First-principles data

[r²SCAN+rVV10] YAsO₃ in P2₁/c, monoclinic: bulk modulus = 102 GPa
[r²SCAN+U] SmMoO₃ in Pnma, orthorhombic (remark: 4f moments left out): largest atomic moment = 1.68 μB, magnetisation = 0.00 T, lead of parallel spins over the best other order = -67 meV per magnetic atom